Computed values

Formula & Case & Functional & Remark & Segregation energy from a substitutional site in bulk Mo (negative if bound) [eV] \\
\hline
Ru at the Σ17 (530)[001] symmetric tilt grain boundary in bcc Mo & substituting for Mo 2.6 Å from the boundary plane, one solute atom per 0.87 nm² & DFT-r2SCAN & this method missed its lab check & -0.38 \\